* Si(100)-(2×1)-H phase with all dimers doubly occupied as H–Si–Si–H, band of the antisymmetric deformation of CH3 bonded to C (mixed with the scissor of CH2 bonded to C and N; 15 modes per cell) at the reacting site after the step Si-H* + Hf(NEt2)4 → Si-Hf(NEt2)3* + HNEt2, 1.2 nm² cell: rev-vdW-DF2 (remark: not checked against measurements; the product may have lower forms) IR band intensity per simulation cell (electric field along the surface normal) 19 km/mol
* Q³ α-cristobalite SiO2(101) surface (4.9 SiOH nm⁻²), band of the scissor of CH2 bonded to C and O (one mode per cell) at the reacting site after the step O-H* + SiMe3(OEt) → O-SiMe2(OEt)* + CH4, 1.6 nm² cell: DFT (PBEsol) (remark: not checked against measurements; the product may have lower forms) IR band intensity per simulation cell (electric field along the surface normal) 1.4 km/mol